- p(2×2)-O/Ir(111) (0.25 ML, fcc hollow), surface Ir atom (bonded to 9 Ir, and to Xe of the adsorbate; 1.2 Å below the adsorbate-free surface's top heavy atom) beside reacted XeF2 (split into Xe (on Ir) and 2 × F (on Ir)), at a coverage of 0.98/nm²: r²SCAN on r²SCAN+rVV10 geometries (remark: other products may be lower) ground-state QTAIM charge of Ir -0.02 e, Bader charge of Ir with the core hole (hole charge included) -0.18 e